With DFT-r2SCAN, we obtain for trigonal Al4In2P3As3 (P3m1, #156) an average volume per atom of 23.4 A^3/atom. Calculations on tetragonal Pd2RbCs3H8 (P-4, #81) with DFT-r2SCAN yield a direction-averaged optical dielectric constant of 2.769, a zero-frequency electronic refractive index (directional average) of 1.664 and a birefringence Δn (ne − no) of 0.017.